First-principles data

Nb at the Σ11 (113)[1-10] symmetric tilt grain boundary of fcc Ir, 0.86 nm² per solute atom; r2SCAN meta-GGA (remark: only its sign was checked against measurements); Rice-Wang change in the work of separation per solute atom (negative if embrittling) (solute at its most stable site on either fracture surface) 0.07 eV; change in the work of separation per area (solute at its most stable site on either fracture surface) 0.01 J/m²
Ru_Si at the coincidence-site interface between C54 TiSi2(001) and bcc-Ta(110), 1.18 nm² of interface per impurity atom, 6:15 surface cell coincidence, in-plane misorientation 10.7°, Ta slab strained by 1.6% and 0.2%, a axis shortest and c axis longest; RPBE (remark: the same calculation in r2SCAN missed its lab check; an idealized interface, with no sites tried inside the Ta; the conductor would break within itself first); Rice-Wang change in the work of separation per solute atom (negative if embrittling) (solute on the Ta fracture surface) 0.92 eV
Mo substituting for Si at the (112)[1-10] symmetric tilt grain boundary in C11b WSi2, one solute atom per 0.82 nm²; RPBE (remark: not checked against measurements); Rice-Wang change in the work of separation per solute atom (negative if embrittling) (solute at its most stable site on either fracture surface) 0.12 eV
Cr at the coincidence interface of Cu(111) with N-terminated WC-type TaN(0001), one solute atom per 0.66 nm², matched at 4:3 surface cells, rotated by 30°, TaN strained by -0.6% and -0.6%; r2SCAN meta-GGA (remark: this method missed its lab check; an idealized interface, with no sites tried inside the TaN; the two sides sheared, so it depends on the coverage; the fracture surfaces are metastable); Rice-Wang change in the work of separation per solute atom (negative if embrittling) (solute on the Cu fracture surface) 1.31 eV; change in the work of separation per area (solute on the Cu fracture surface) 0.32 J/m²
zinc at the coincidence-lattice interface between Cu(111) and the N-terminated (000-1) face of wurtzite-structure AlN, one solute atom per 0.72 nm², with AlN strained -2.2% and -2.2% to fit a 13:9 surface-cell match at 13.9° rotation; r2SCAN meta-GGA (remark: this method missed its lab check; an idealized interface, with no sites tried inside the AlN; the cell's two interfaces act on each other across the thin layer; the conductor would break within itself first; the fracture surfaces are metastable; includes a transfer of charge that parted faces wouldn't have); Rice-Wang change in the work of separation per solute atom (negative if embrittling) (solute on the AlN fracture surface) -1.41 eV; change in the work of separation per area (solute on the AlN fracture surface) -0.31 J/m²
N interstitial at the (211) twin boundary of C11b-type MoSi2, 0.85 nm² per solute atom; GGA-PBEsol (remark: not checked against measurements); Rice-Wang change in the work of separation per solute atom (negative if embrittling) (solute left where the cleavage finds it) -1.42 eV
interstitial C at the coincidence interface of Si-terminated NiSi2(111) with O-terminated α-quartz SiO2(0001), one solute atom per 0.88 nm², with SiO2 strained 2.4% and 2.4% to fit a 7:4 surface-cell match at 19.1° rotation; GGA-PBEsol (remark: the same calculation in r2SCAN missed its lab check; an idealized interface, with no sites tried inside the SiO2; the partner has distorted; the conductor would break within itself first; the bare oxygen-rich face may have a lower form); Rice-Wang change in the work of separation per solute atom (negative if embrittling) (solute on the NiSi2 fracture surface) -0.24 eV
N at the Σ7 (321)[-111] symmetric tilt grain boundary in fcc Cu, one solute atom per 0.96 nm²; RPBE (remark: only its sign in r2SCAN was checked against measurements); Rice-Wang change in the work of separation per solute atom (negative if embrittling) (solute left where the cleavage finds it) -0.42 eV
Cl replacing Al at the coincidence interface of RuAl(110) with O-terminated α-quartz SiO2(0001), one solute atom per 1.26 nm², with SiO2 strained 1.1% and -1% to fit a 10:6 surface-cell match at 0° rotation; GGA-PBEsol (remark: the same calculation in r2SCAN missed its lab check; an idealized interface, with no sites tried inside the SiO2; the partner has distorted; the interface was relaxed in a higher electronic state; a lower, rearranged form isn't counted; the conductor would break within itself first; the fracture surfaces are metastable; the bare oxygen-rich face may have a lower form); Rice-Wang change in the work of separation per solute atom (negative if embrittling) (solute on the RuAl fracture surface) -1.45 eV
Ti substituting for Ni at the coincidence interface of NiAl(110) with two sheets of graphene, one solute atom per 1.04 nm², matched at 9:20 surface cells, rotated by 30°, graphene strained by 0.8% and -1.2%; rev-vdW-DF2 (remark: the same calculation in r2SCAN missed its lab check; an idealized interface, with no sites tried inside the graphene); Rice-Wang change in the work of separation per solute atom (negative if embrittling) (solute on the NiAl fracture surface) 0.55 eV
antimony at the coincidence-lattice interface of molybdenum (110) with the aluminum-terminated (0001) face of α-phase Al2O3, one solute atom per 0.77 nm², with Al2O3 strained 2.4% and -3.9% to fit a 11:4 surface-cell match at 7.1° rotation; RPBE (remark: the same calculation in r2SCAN missed its lab check; an idealized interface, with no sites tried inside the Al2O3; the cell's two interfaces act on each other across the thin layer); Rice-Wang change in the work of separation per solute atom (negative if embrittling) (solute on the Mo fracture surface) -2.37 eV
Mg at the coincidence interface of Ir(111) with Si-terminated 3C-SiC(111), one solute atom per 0.77 nm², matched at 4:3 surface cells, rotated by 30°, SiC strained by 1.9% and 1.9%; RPBE (remark: the same calculation in r2SCAN missed its lab check; an idealized interface, with no sites tried inside the SiC; the conductor would break within itself first); Rice-Wang change in the work of separation per solute atom (negative if embrittling) (solute on the Ir fracture surface) -0.04 eV
Mg at the Σ7 (321)[-111] symmetric tilt grain boundary in fcc Rh, one solute atom per 0.81 nm²; GGA-PBEsol (remark: only its sign in r2SCAN was checked against measurements); Rice-Wang change in the work of separation per solute atom (negative if embrittling) (solute at its most stable site on either fracture surface) -1.26 eV
copper on Si sites in the tetragonal WSi2(110) / Ta-terminated WC-type TaN(0001) coincidence interface, one solute atom per 0.71 nm², with TaN strained 3.1% and 2.3% to fit a 4:9 surface-cell match at 0.2° rotation; GGA-PBEsol (remark: the same calculation in r2SCAN missed its lab check; an idealized interface, with no sites tried inside the TaN; the conductor would break within itself first); Rice-Wang change in the work of separation per solute atom (negative if embrittling) (solute on the TaN fracture surface) 1.03 eV
S-on-Mo substitution at the tetragonal-MoSi2(110)/Ru(0001) coincidence interface, one solute atom per 1.24 nm², with Ru strained 1.6% and 1.3% to fit a 7:19 surface-cell match at 4.2° rotation; r2SCAN meta-GGA (remark: this method missed its lab check; an idealized interface, with no sites tried inside the Ru; the conductor would break within itself first); Rice-Wang change in the work of separation per solute atom (negative if embrittling) (solute on the MoSi2 fracture surface) -3.22 eV; change in the work of separation per area (solute on the MoSi2 fracture surface) -0.42 J/m²
Cl at the Σ9 (221)[1-10] symmetric tilt grain boundary in bcc W, one solute atom per 0.90 nm²; r2SCAN meta-GGA (remark: only its sign was checked against measurements); Rice-Wang change in the work of separation per solute atom (negative if embrittling) (solute left where the cleavage finds it) -3.76 eV; change in the work of separation per area (solute left where the cleavage finds it) -0.67 J/m²
Ti in place of Sc at the Al3Sc(111)/AlN(000-1) (wurtzite, N-terminated) coincidence interface, one solute atom per 1.16 nm², with AlN strained 3.2% and 3.2% to fit a 4:13 surface-cell match at 13.9° rotation; GGA-PBEsol (remark: the same calculation in r2SCAN missed its lab check; an idealized interface, with no sites tried inside the AlN; the conductor would break within itself first; the fracture surfaces are metastable); Rice-Wang change in the work of separation per solute atom (negative if embrittling) (solute on the Al3Sc fracture surface) -0.18 eV
Ga segregated at the Σ9 (114)[1-10] symmetric tilt grain boundary in bcc Mo, 0.84 nm² per solute atom; GGA-PBEsol (remark: only its sign in r2SCAN was checked against measurements); Rice-Wang change in the work of separation per solute atom (negative if embrittling) (solute left where the cleavage finds it) -1.04 eV
titanium at the coincidence-lattice interface of rhodium (111) with the nitrogen-terminated (0001) face of WC-type TaN, one solute atom per 1.00 nm², with TaN strained 1.5% and 1.5% to fit a 16:13 surface-cell match at 13.9° rotation; GGA-PBEsol (remark: the same calculation in r2SCAN missed its lab check; an idealized interface, with no sites tried inside the TaN; the fracture surfaces are metastable); Rice-Wang change in the work of separation per solute atom (negative if embrittling) (solute on the Rh fracture surface) 1.02 eV
Mn substituting for Ti at the coincidence interface of C54 TiSi2(001) with Ti-terminated TiN(111), one solute atom per 1.38 nm², matched at 7:19 surface cells, rotated by 4.2°, TiN strained by -3.1% and -3.6%, with a the shortest axis and c the longest; r2SCAN meta-GGA (remark: this method missed its lab check; an idealized interface, with no sites tried inside the TiN; the host has moments that may be an artifact; the interface was relaxed in a higher electronic state; the conductor would break within itself first); Rice-Wang change in the work of separation per solute atom (negative if embrittling) (solute on the TiN fracture surface) 1.19 eV; change in the work of separation per area (solute on the TiN fracture surface) 0.14 J/m²
H at the Σ11 (113)[1-10] symmetric tilt grain boundary of fcc Ag, 0.70 nm² per solute atom; r2SCAN meta-GGA (remark: only its sign was checked against measurements); Rice-Wang change in the work of separation per solute atom (negative if embrittling) (solute at its most stable site on either fracture surface) -0.49 eV; change in the work of separation per area (solute at its most stable site on either fracture surface) -0.11 J/m²
sulfur on Ir sites in the IrAl(110) / Ta-terminated WC-type TaN(0001) coincidence interface, one solute atom per 1.14 nm², with TaN strained -0.4% and -4.2% to fit a 9:16 surface-cell match at 5.9° rotation; r2SCAN meta-GGA (remark: this method missed its lab check; an idealized interface, with no sites tried inside the TaN; the host has moments that may be an artifact; the conductor would break within itself first); Rice-Wang change in the work of separation per solute atom (negative if embrittling) (solute on the TaN fracture surface) -3.88 eV; change in the work of separation per area (solute on the TaN fracture surface) -0.55 J/m²
Mn substituting for Si at the coincidence interface of tetragonal MoSi2(110) with Ti-terminated TiN(111), one solute atom per 0.71 nm², matched at 4:9 surface cells, rotated by 0.1°, TiN strained by 0.9% and 0.6%; GGA-PBEsol (remark: the same calculation in r2SCAN missed its lab check; an idealized interface, with no sites tried inside the TiN; the conductor would break within itself first); Rice-Wang change in the work of separation per solute atom (negative if embrittling) (solute on the MoSi2 fracture surface) -0.81 eV
Fe at the Mo/TiN coincidence phase boundary, (110) plane of Mo against the Ti-terminated (111) plane of TiN, one solute atom per 0.98 nm², with TiN strained 0.2% and -2.7% to fit a 14:13 surface-cell match at 0.8° rotation; r2SCAN meta-GGA (remark: this method missed its lab check; an idealized interface, with no sites tried inside the TiN); Rice-Wang change in the work of separation per solute atom (negative if embrittling) (solute on the TiN fracture surface) 0.46 eV; change in the work of separation per area (solute on the TiN fracture surface) 0.07 J/m²